DFT results

Calculations on LuTaO4 (space group P-4m2) (at 3 GPa) with GGA-PBEsol yield a lowest Γ-point phonon frequency excluding acoustic modes (imaginary reported as negative) of -134.7 cm^-1.
Calculations on cubic Cd4TeSe3 (space group No. 215) with PBEsol+D3 yield a bulk modulus K of 58 GPa.
Calculations on tetragonal TiNbRu2 (space group No. 123) with GGA-PBEsol yield a formation energy from the elements of -0.48 eV/atom.
Calculations on an ultrathin sheet of hafnium(IV) sulfide (uniaxial strain of +3% in the sheet plane, transverse to the shortest primitive vector) with GGA-PBEsol yield a strain energy per atom of 7.457 meV per atom and a uniaxial stress (tension positive) of 2.310 N/m.
With MACE-MPA-0 (machine-learned potential), we obtain for luzonite-type AlGa3As4 a calculated Vickers hardness (empirical relation) of 5.081 GPa, a longitudinal acoustic velocity (polycrystalline average) of 4.912 km/s, a S-wave velocity of the polycrystalline material of 2.672 km/s and an elastic Debye temperature θ_D of 309.4 K.
Calculations on monoclinic NbTi3Si3Ge (space group No. 6) with PET-OMAD-S (machine-learned potential) yield a lowest Γ-point phonon frequency excluding acoustic modes (imaginary reported as negative) of -30.07 cm^-1.
Calculations on hexagonal CrMoN2 (space group No. 187) with MACE-MPA-0 (machine-learned potential) (remark: not the ground state) yield a G_H of 101.3 GPa, a modulus of elasticity (Hill average) of 273.7 GPa, an elastic stiffness coefficient c11 of 467.9 GPa, an elastic stiffness coefficient c12 of 239.0 GPa, an elastic stiffness coefficient c13 of 231.7 GPa and an elastic stiffness coefficient c33 of 412.4 GPa.
With PBE0, we obtain for trigonal Al3SbAs2 (space group No. 156) (constrained to the Ga3SbAs2 lattice) a calculated smallest valence-to-conduction band gap at the same k-point of 1.947 eV.
With GGA-PBE, we obtain for tetragonal Bi2NiAlO6 (space group No. 123) a crystal density of 9.014 g/cm3, an avg. NN distance r_NN of 2.052 angstrom, a lattice constant a of 3.823 angstrom, a unit-cell edge length c of 7.559 angstrom and an average distance from the Ni site to its 6 nearest neighbors of 1.901 angstrom.
With PBE+D3(BJ), we obtain for rhombohedral ScSbSeTe2 (space group No. 160) (under biaxial strain of -3% in the (0001) plane) a lattice constant a of 3.934 angstrom, a unit-cell edge length c of 29.87 angstrom, a crystal density of 6.232 g/cm3, an avg. NN distance r_NN of 2.834 angstrom, a minimum first-shell distance around Se of 2.754 angstrom and a longest Se–neighbour distance in the first coordination sphere of 3.101 angstrom.
Calculations on tetragonal tantalum(III) nitride (space group No. 109) with HSE yield a calculated energy band gap of 1.06 eV. Measurements on TaN (ε, hexagonal B35) find a band gap of 0 eV (a metal, no gap).
Calculations on tetragonal Sr2Ti2Bi2OF2 (space group No. 139) with r²SCAN yield a DOS within ~0.2 eV of E_F of 0.414 states/eV per atom.